## hafnium zirconate (space group #7), Sc(Hf) center, polar orthorhombic phase, Hf and Zr in alternate (001) planes, charge +1, spin 1, about C1 symmetry, nucleus: Sc with 7 O at 2.08 to 2.25 Å, part of the defect, 2.15 Å from the atom with the most spin
DD-PBE0 on HSE06 geometries results
remark: not checked against measurements; a lower, rearranged state exists; the sign means little, as η is near 1
quadrupole coupling eQVzz/h of ⁴⁵Sc: 13.0 MHz

## monoclinic zirconium oxide, (Sc(Zr) + Ge(Zr)) complex, charge 0, spin 1/2, about C1 symmetry, nucleus: Sc with 6 O at 2.05 to 2.28 Å, part of the defect, 2.85 Å from the atom with the most spin
DFT-HSE06 results
remark: not checked against measurements; a lower, rearranged state exists
quadrupole coupling eQVzz/h of ⁴⁵Sc: -31.4 MHz
field-gradient asymmetry η: 0.45